Computed values

Crystal  Symmetry  Method  Result  lab value
Mn2CoGe  F-43m  PET-OMat-S (machine-learned potential)  shear modulus (Hill average) 90.43 GPa; Young's modulus (Hill average) 239.5 GPa; elastic constant C11 302.6 GPa; elastic constant C12 189.8 GPa; elastic constant C44 124.1 GPa; Poisson's ratio (Hill average) 0.324  -
La3IrCuNiAl3  P-62m  PET-OMat-S (machine-learned potential)  shear modulus (Hill average) 26.58 GPa; Young's modulus (Hill average) 71.16 GPa; elastic constant C11 92.49 GPa; elastic constant C12 52.06 GPa; elastic constant C13 65.55 GPa; elastic constant C33 127.0 GPa  -
Na2Mo2O7 (sodium dimolybdate)  P-1  DFT (PBEsol)  shear modulus (Hill average) 10.12 GPa; Young's modulus (Hill average) 28.28 GPa; Poisson's ratio (Hill average) 0.397; longitudinal speed of sound in a polycrystal 4.014 km/s; transverse speed of sound in a polycrystal 1.658 km/s  -
La2YScGa4  P4/mmm  PET-OMAD-S (machine-learned potential)  shear modulus (Hill average) 21.84 GPa; Young's modulus (Hill average) 58.83 GPa; elastic constant C11 109.0 GPa; elastic constant C12 19.14 GPa; elastic constant C13 60.75 GPa; elastic constant C33 81.60 GPa  -
MnFePt2Ni4  Pmm2  PET-OMat-S (machine-learned potential)  shear modulus (Hill average) 90.71 GPa; Young's modulus (Hill average) 205.1 GPa; Poisson's ratio (Hill average) 0.131; longitudinal speed of sound in a polycrystal 4.174 km/s; transverse speed of sound in a polycrystal 2.721 km/s; elastic Debye temperature 383.0 K  -
Ba5Al6  P-6m2  PET-OMat-S (machine-learned potential)  shear modulus (Hill average) 13.81 GPa; Young's modulus (Hill average) 35.20 GPa; elastic constant C11 45.74 GPa; elastic constant C12 8.31 GPa; elastic constant C13 18.62 GPa; elastic constant C33 56.39 GPa  -
InGaMgO4  R3m  DFT (r2SCAN)  shear modulus (Hill average) 66.96 GPa; Young's modulus (Hill average) 177.4 GPa; elastic constant C11 258.5 GPa; elastic constant C12 140.6 GPa; elastic constant C13 117.5 GPa  -
ordered W0.625Mo0.375  P4/mmm  DFT (PBEsol)  shear modulus (Hill average) 149.4 GPa; Young's modulus (Hill average) 385.8 GPa; elastic constant C11 535.9 GPa; elastic constant C12 191.4 GPa; elastic constant C13 194.7 GPa; elastic constant C33 534.9 GPa  -
Ti7InN2  Fm-3m  MACE-MPA-0 (machine-learned potential)  shear modulus (Hill average) 70.48 GPa; Young's modulus (Hill average) 179.5 GPa; elastic constant C11 194.6 GPa; elastic constant C12 100.6 GPa; elastic constant C44 92.54 GPa; Poisson's ratio (Hill average) 0.273  -
K2PbSnGeS4  Cm  PET-MAD-S 1.6 (machine-learned potential)  shear modulus (Hill average) 11.24 GPa; Young's modulus (Hill average) 29.46 GPa; Poisson's ratio (Hill average) 0.310; longitudinal speed of sound in a polycrystal 3.153 km/s; transverse speed of sound in a polycrystal 1.654 km/s; elastic Debye temperature 183.2 K  -
MoS2 (molybdenum disulfide)  C2/m  r2SCAN+rVV10  shear modulus (Hill average) 35.01 GPa; Young's modulus (Hill average) 86.55 GPa; Poisson's ratio (Hill average) 0.236  MoS2 (phase not stated): Young's modulus 270 GPa (2D material)
In3Ga4AlN8  Pm  GFN1-xTB (tight binding)  shear modulus (Hill average) 39.62 GPa; Young's modulus (Hill average) 103.5 GPa; Poisson's ratio (Hill average) 0.306; Vickers hardness (empirical estimate) 5.982 GPa; longitudinal speed of sound in a polycrystal 5.071 km/s; transverse speed of sound in a polycrystal 2.679 km/s  -
Ir2Ni3  I4/mmm  PET-OMat-S (machine-learned potential)  shear modulus (Hill average) 110.4 GPa; Young's modulus (Hill average) 287.2 GPa; elastic constant C11 396.5 GPa; elastic constant C12 163.5 GPa; elastic constant C13 196.5 GPa; elastic constant C33 276.4 GPa  -
ZnInPTe  R3m  MACE-MPA-0+D3(BJ) (machine-learned potential)  shear modulus (Hill average) 21.73 GPa; Young's modulus (Hill average) 58.40 GPa; elastic constant C11 101.0 GPa; elastic constant C12 48.65 GPa; elastic constant C13 36.99 GPa; elastic constant C33 113.9 GPa  -
Ta4Ir3  P6/mmm  MACE-MPA-0 (machine-learned potential)  shear modulus (Hill average) 72.03 GPa; Young's modulus (Hill average) 198.6 GPa; elastic constant C11 426.6 GPa; elastic constant C12 223.5 GPa; elastic constant C13 182.4 GPa; elastic constant C33 423.8 GPa  -
Ru5Co2Ni  R-3m  MACE-MPA-0 (machine-learned potential)  shear modulus (Hill average) 68.22 GPa; Young's modulus (Hill average) 187.3 GPa; elastic constant C11 433.2 GPa; elastic constant C12 220.7 GPa; elastic constant C13 175.3 GPa; elastic constant C33 277.2 GPa  -